formula & system & functional & remark & mean length of the stretching bonds [Å] \\
\hline
α-cristobalite SiO2(101) with 4.9 single silanols per nm² & band of the antisymmetric C-H stretch of CH3 bonded to N (the lower in wavenumber of 2 such; one mode per cell) at the reacting site after the step O-HfCl3* + MeNH2 → O-HfCl2(NHMe)* + HCl (earlier: HfCl4 binds at O-H and loses Cl as HCl), 1.6 nm² cell & rev-vdW-DF2 & the product may have lower forms & 1.103 \\